DFT results

Mn5Fe4Ge2Se5 (I4/mmm) was studied in DFT (r2SCAN), where its compression modulus equals 79 GPa.
Within DFT (r2SCAN), Al<sub>2</sub>Ti<sub>2</sub>TaNbO<sub>12</sub> (Cm, no. 8) is found to have a shear modulus of elasticity of 113 GPa and a modulus of elasticity in tension of 287 GPa.
Within DFT (PBEsol), Li<sub>3</sub>CaMg<sub>2</sub>C<sub>3</sub>P<sub>3</sub> (P-3m1, no. 164) is found to have a D<sub>calc</sub> of 2.03 g cm⁻³, a formation energy ΔE<sub>cp</sub> relative to the most competing phases of 63 meV per atom and a total DOS at the Fermi energy of 0.27 per eV per atom.
Within DFT (r2SCAN), a Cs<sub>2</sub>W<sub>6</sub>Br<sub>3</sub>Cl<sub>11</sub>(10-10) slab (P31c, no. 159) is found to have a surface energy σ of 0.09 J/m2.
Within DFT (r2SCAN), Ca2YC6 (Immm) is found to have a formation energy from the elements of -0.21 eV atom⁻¹.
a CrFeB<sub>4</sub>(100) slab (Pmmn, no. 59) was studied in DFT (r2SCAN), where its workfunction equals 4.58 eV.
Within r²SCAN+rVV10, TaReO<sub>6</sub> (P1, no. 1) is found to have a magnetization M of 0.00 μ_B/atom.
an AgAlSi<sub>2</sub>As<sub>4</sub>(100) slab (I-42m, no. 121) was studied in DFT (r2SCAN), where its ionisation energy equals 5.08 eV.
Within DFT (r2SCAN), Ta<sub>2</sub>Zn<sub>3</sub>Al<sub>14</sub>Ge (P4/nmm, no. 129) is found to have a shear modulus of elasticity of 50 GPa and a modulus of elasticity in tension of 130 GPa.
Within DFT (r2SCAN), a Li<sub>2</sub>CuTaSe<sub>4</sub>(100) slab (P-42m, no. 111) (remark: may be polar) is found to have a surface energy σ of 0.48 J/m2.
Fe3Co4Si (Im-3m) was studied in DFT (PBEsol), where its phonon-limited resistivity along the most conductive direction at 300 K equals 9.48 μΩ-cm, its mean current spin polarization ⟨P⟩ (e-ph scattering only) equals 74 %, its magnitude of the mean spin polarization P of the phonon-limited conductivity equals 74 % and its max. current spin polarization P<sub>max</sub> over all directions (e–ph scattering only) equals 74 %.
zircon-type titanium orthosilicate was studied in r²SCAN+U, where its magnetization M equals 0.00 μ_B/atom.
HoCr<sub>6</sub>Ge<sub>4</sub>C (R-3m, no. 166) was studied in DFT (r2SCAN), where its formation energy from the elements equals -0.18 eV atom⁻¹.
Within PBE0, hafnium oxide (Pnma, no. 62) is found to have an optical permittivity ε<sub>opt</sub> of 3.59, a lowest optical phonon frequency at Γ of 22 cm-1 and a max. Gamma-point phonon frequency (incl. LO/TO splitting) of 778 cm-1. Experimentally, HfO2 (phase not stated) has an electronic permittivity of 4 (from refractive index squared).
NaNi<sub>2</sub>O<sub>4</sub> (Pmmn, no. 59) was studied in r²SCAN+U (remark: the magnetic order is undecided), where its magnetization M equals 0.00 μ_B/atom.
FeAlN2 (P-4m2) was studied in r²SCAN, quasi-harmonic to first order, where its α<sub>V</sub>/3 at 300 K (r2SCAN) equals 3.0 ppm/°C, its mean α<sub>L</sub> (r²SCAN, 300–1000 K) equals 4.7 ppm/°C, its r2SCAN Grüneisen parameter γ at 300 K equals 0.66 and its isochoric temperature derivative of pressure at 300 K from r2SCAN equals 1.70 MPa/K.
RuO4 (P-43n) was studied in HSE06+D3, where its average volume per atom equals 15.5 Å^3/atom.
Os<sub>2</sub>O<sub>3</sub>Br<sub>4</sub> (Pmmm, no. 47) was studied in vdW-DF-cx, where its magnetization M equals 0.00 μ_B/atom.
Sr<sub>2</sub>Bi<sub>2</sub>ZnTi<sub>3</sub>O<sub>12</sub> (C2, no. 5) was studied in hybrid DFT (HSE06), where its calculated energy gap equals 4.12 eV.
Sr<sub>5</sub>Mg<sub>4</sub>NiMn<sub>6</sub>Pt<sub>4</sub>O<sub>30</sub> (C2/m, no. 12) was studied in DFT (r2SCAN), where its formation energy from the elements equals -2.11 eV atom⁻¹.
TlOsOBr<sub>4</sub> (C2/m, no. 12) was studied in r²SCAN+rVV10, where its magnetization M equals 0.00 μ_B/atom.
Within r²SCAN+U, Ag<sub>2</sub>CoIO<sub>6</sub> (R3, no. 146) is found to have a D<sub>calc</sub> of 6.62 g cm⁻³ and a formation energy ΔE<sub>cp</sub> relative to the most competing phases of 11 meV per atom.
Within HSE06, on the structure from r²SCAN+U, of the electrons alone, at long wavelengths, Al2CrV3O12 (C2/m) is found to have an index of refraction of 2.187 and a Δn of 0.179.
Within DFT (r2SCAN), Co<sub>4</sub>Sn<sub>3</sub>Sb<sub>6</sub>S<sub>3</sub> (R-3, no. 148) is found to have a calculated energy gap of 0.42 eV.